Calculations on Be on Ga's site next to Mn on Ga's site in wurtzite GaN (space group P63mc) (charge +1, Cs symmetry) with RPBE at r²SCAN's lattice yield an average Be–N bond length over 3 bonds to the defect Be of 1.747 Å.